Computed values

BaLa2RuO7 (P21/c, monoclinic) was studied in r2SCAN, where its elastic stiffness constant C11 equals 137 GPa, its elastic stiffness constant C12 equals 62.5 GPa, its elastic stiffness constant C13 equals 70.1 GPa, its elastic stiffness constant C22 equals 178 GPa, its elastic stiffness constant C23 equals 72.0 GPa and its elastic stiffness constant C33 equals 195 GPa. Within r2SCAN, Ba6Si2O (P21/c, monoclinic) is found to have an elastic stiffness constant C46 of 0.6 GPa. Within r2SCAN, Ca3InP3 (Pnma, orthorhombic) is found to have an elastic stiffness constant C11 of 82.6 GPa, an elastic stiffness constant C12 of 32.7 GPa, an elastic stiffness constant C13 of 31.0 GPa, an elastic stiffness constant C22 of 121 GPa, an elastic stiffness constant C23 of 34.7 GPa and an elastic stiffness constant C33 of 75.9 GPa. Within r2SCAN+rVV10, C14H20Cl4N2O4U (P-1) is found to have an elastic stiffness constant C44 of 6.0 GPa, an elastic stiffness constant C55 of 9.5 GPa, an elastic stiffness constant C66 of 10.7 GPa, an elastic stiffness constant C14 of 2.6 GPa, an elastic stiffness constant C15 of -2.0 GPa and an elastic stiffness constant C16 of -6.6 GPa.